CHCHCHCHCHCC* → CCHCHCHCHCC* + H* on Mo(110) by r2SCAN+rVV10//rev-vdW-DF2 (remark: not checked against measurements) → reaction energy (each species adsorbed separately) -0.42 eV
SiBrN(CH3)2 adsorbed on Si-terminated ZrSi2(021) (axes c < a < b) by optB88-vdW//rev-vdW-DF2 (remark: the same calculation in rev-vdW-DF2 missed its lab check) → formation energy (against CH4(g), NH3(g), SiH4(g), HBr(g) and H2(g)) -0.57 eV
wurtzite zinc oxide (P63mc, hexagonal), P substituting for O, neutral defect, S = 1/2, concentration 1 × 10²⁰ cm⁻³, directionally averaged by PBEsol (partly with r2SCAN force constants) + T-matrix and Boltzmann transport (remark: the same calculation in r2SCAN missed its lab check; leaves out scattering by the defect's spin or reorientation; the change in the bonds probably reaches beyond the atoms calculated; sensitive to a small gap between the defect's levels) → lattice thermal conductivity at 300 K (free paths limited by boundaries to 20 nm) 8.36 W/(m K), lattice thermal conductivity at 300 K (free paths limited by boundaries to 100 nm) 14.2 W/(m K), lattice thermal conductivity at 300 K (free paths limited by boundaries to 1000 nm) 20.8 W/(m K)
a single Co adatom on Pd(111) by transition-state theory on RPBE with PBEsol's prefactor (remark: the same calculation in r2SCAN+rVV10 missed its lab check on barriers; the slab's magnetism may be an artefact) → rate per path of hopping in the easiest direction (25 °C) 3e+10 s⁻¹, rate per path of hopping in the easiest direction (100 °C) 7.7e+10 s⁻¹